Computed values

At the optB88-vdW level, V2CS2 (space group R-3m) shows a mean density of states in a window of roughly ±0.4 eV centred on E_F of 0.387 states/eV per atom.